Calculated properties

Q: What does DFT-PBEsol give for LiZnN in F-43m (at 15 GPa)?
A: The lowest zone-center optical phonon frequency (negative if imaginary) is 407.3 1/cm, the average lattice thermal conductivity at room temperature is 26.16 W m⁻¹ K⁻¹ and the mean κ_lat of the monoisotopic crystal at room temperature is 35.00 W m⁻¹ K⁻¹.

Q: What does MS2 give for NaNCO in R3m?
A: The calculated band-gap energy is 4.82 eV.

Task: estimate the DFT-r2SCAN result for KTaO3 in Pm-3m.
Answer: unit-cell parameter a 3.996 Å, density ρ 6.976 g/cm3, mean NN distance 2.163 Å, smallest first-neighbour distance of tantalum 1.998 Å and longest Ta bond length in the first coordination shell 1.998 Å
When it is measured, a = 3.99 Å (cubic perovskite, 298 K) and the density is 7.015 g/cm³ (cubic, single crystal).

Q: What does DFT-PBE give for 3C-SiC in F-43m (+2.4% uniaxial strain along [110]) (remark: doubtful: the result may have an error that comes from the set-up or the analysis)?
A: The electron effective mass is 0.30 mₑ.
Experiment gives unstrained SiC (zincblende, F-43m) an electron mass of 0.31 m_e.